First-principles data

## amorphous InGaZnO4 of low density (5.24 g/cm³), O atom (neighbours Ga at 1.83 Å (which has 4 O), Ga at 1.83 Å (4 O), In at 2.28 Å (6 O)), defect-free, quenched sample 7
HSE06 ΔSCF on r2SCAN geometries results
remark: not checked against measurements; a learned potential made the glass
O 1s core-level binding energy shift relative to the O average in the defect-free film: 0.12 eV